We ran rVV10 on C12H8N2S4 in P-1, triclinic and found that its isotropic shear modulus μ (Hill approximation) is 8.50 GPa, its aggregate Young's modulus Y (VRH) is 22.24 GPa and its Poisson's ratio (Hill) is 0.309. When Ca2Ti2SnO8 in C2/m, monoclinic is calculated with GGA-PBEsol, the isotropic shear modulus μ (Hill approximation) is 43.32 GPa, the aggregate Young's modulus Y (VRH) is 116.9 GPa, the Poisson's ratio (Hill) is 0.349, the isotropic aggregate V_P is 6.646 km s⁻¹ and the transverse sound velocity v_t of the polycrystalline aggregate is 3.202 km s⁻¹. When MnAl2PbO6 in R3, rhombohedral is calculated with r²SCAN (remark: not the ground state), the isotropic shear modulus μ (Hill approximation) is 85.51 GPa, the aggregate Young's modulus Y (VRH) is 221.5 GPa, the stiffness matrix element C11 is 349.6 GPa, the stiffness matrix element C12 is 133.6 GPa, the stiffness matrix element C13 is 92.67 GPa and the stiffness matrix element C33 is 296.2 GPa. When RbCuFeTe2 in I-4m2, tetragonal is calculated with MACE-MPA-0 (machine-learned potential) (remark: not the ground state), the isotropic shear modulus μ (Hill approximation) is 14.18 GPa, the aggregate Young's modulus Y (VRH) is 35.60 GPa, the stiffness matrix element C11 is 57.57 GPa, the stiffness matrix element C12 is 5.28 GPa, the stiffness matrix element C13 is 14.00 GPa and the stiffness matrix element C33 is 38.05 GPa. We ran MACE-MPA-0+D3(BJ) (machine-learned potential) on HfZr2Pt4Bi4 in Ama2, orthorhombic and found that its isotropic shear modulus μ (Hill approximation) is 38.18 GPa, its aggregate Young's modulus Y (VRH) is 102.7 GPa, its max. Γ phonon freq. (computed cell) is 190.8 1/cm, its total energy with respect to the I-42m-ordered phase is 8.269 meV per atom, its Poisson's ratio (Hill) is 0.345 and its isotropic aggregate V_P is 3.631 km s⁻¹. When Y2GaAl in P4/mmm, tetragonal is calculated with PET-OMat-S (machine-learned potential), the isotropic shear modulus μ (Hill approximation) is 29.16 GPa, the aggregate Young's modulus Y (VRH) is 76.07 GPa, the stiffness matrix element C11 is 77.40 GPa, the stiffness matrix element C12 is 58.89 GPa, the stiffness matrix element C13 is 58.78 GPa and the stiffness matrix element C33 is 75.38 GPa. We ran GGA-PBEsol on ScSF in P4/nmm and found that its isotropic shear modulus μ (Hill approximation) is 67.44 GPa, its aggregate Young's modulus Y (VRH) is 172.2 GPa, its stiffness matrix element C11 is 205.6 GPa, its stiffness matrix element C12 is 97.34 GPa and its stiffness matrix element C13 is 80.24 GPa. When Mg2Co2Ga in Immm, orthorhombic is calculated with PET-OMat-S (machine-learned potential), the isotropic shear modulus μ (Hill approximation) is 36.44 GPa, the aggregate Young's modulus Y (VRH) is 95.90 GPa, the Poisson's ratio (Hill) is 0.316, the isotropic aggregate V_P is 5.152 km s⁻¹, the transverse sound velocity v_t of the polycrystalline aggregate is 2.673 km s⁻¹ and the θ_D^el is 358.2 K. We ran SevenNet-l3i5 (machine-learned potential) on UWN4 in P4/mmm, tetragonal (remark: doubtful: the cell is unstable against strain in DFT) and found that its isotropic shear modulus μ (Hill approximation) is 47.78 GPa, its aggregate Young's modulus Y (VRH) is 135.9 GPa, its stiffness matrix element C11 is 422.5 GPa, its stiffness matrix element C12 is 283.8 GPa, its stiffness matrix element C13 is 203.6 GPa and its stiffness matrix element C33 is 400.4 GPa. We ran r²SCAN on Sr4ZnCdGe4O2S12 in P-4 and found that its isotropic shear modulus μ (Hill approximation) is 21.98 GPa, its aggregate Young's modulus Y (VRH) is 57.06 GPa, its stiffness matrix element C11 is 81.44 GPa, its stiffness matrix element C12 is 36.28 GPa and its stiffness matrix element C13 is 26.18 GPa. We ran PET-OMat-S (machine-learned potential) on Ca2SbH in P4/nmm, tetragonal and found that its isotropic shear modulus μ (Hill approximation) is 30.06 GPa, its aggregate Young's modulus Y (VRH) is 72.44 GPa, its stiffness matrix element C11 is 72.87 GPa, its stiffness matrix element C12 is 27.08 GPa, its stiffness matrix element C13 is 15.58 GPa and its stiffness matrix element C33 is 108.5 GPa. When RuIr8 in I4/mmm, tetragonal is calculated with MACE-MPA-0 (machine-learned potential), the isotropic shear modulus μ (Hill approximation) is 235.6 GPa, the aggregate Young's modulus Y (VRH) is 598.5 GPa, the stiffness matrix element C11 is 765.6 GPa, the stiffness matrix element C12 is 233.6 GPa, the stiffness matrix element C13 is 304.2 GPa and the stiffness matrix element C33 is 695.2 GPa. We ran PET-MAD-S 1.6 (machine-learned potential) on LiZnIn2 in R-3m, rhombohedral and found that its isotropic shear modulus μ (Hill approximation) is 10.34 GPa, its aggregate Young's modulus Y (VRH) is 28.62 GPa, its stiffness matrix element C11 is 51.89 GPa, its stiffness matrix element C12 is 42.32 GPa, its stiffness matrix element C13 is 22.38 GPa and its stiffness matrix element C33 is 94.07 GPa. We ran PET-OMat-S (machine-learned potential) on Sr2Ag2MnO2Se2 in I4/mmm and found that its isotropic shear modulus μ (Hill approximation) is 32.77 GPa, its aggregate Young's modulus Y (VRH) is 83.60 GPa, its stiffness matrix element C11 is 117.6 GPa, its stiffness matrix element C12 is 55.22 GPa, its stiffness matrix element C13 is 37.06 GPa and its stiffness matrix element C33 is 80.80 GPa. When NaCl-type KH is calculated with PBEsol+D3(BJ), the isotropic shear modulus μ (Hill approximation) is 12.46 GPa, the aggregate Young's modulus Y (VRH) is 30.02 GPa, the stiffness matrix element C11 is 40.61 GPa, the stiffness matrix element C12 is 5.12 GPa and the stiffness matrix element C44 is 9.80 GPa. We ran GGA-PBEsol on PrTeCl in P4/nmm and found that its isotropic shear modulus μ (Hill approximation) is 30.77 GPa, its aggregate Young's modulus Y (VRH) is 78.96 GPa, its stiffness matrix element C11 is 90.06 GPa, its stiffness matrix element C12 is 49.24 GPa, its stiffness matrix element C13 is 39.17 GPa and its stiffness matrix element C33 is 110.8 GPa.